Simulation summary

According to r2SCAN (CP2K, on a learned potential's structure), a Σ11(332) grain boundary in Mo with S in hole 1 has an area-specific resistance (ASR) of 1.234 fΩ m².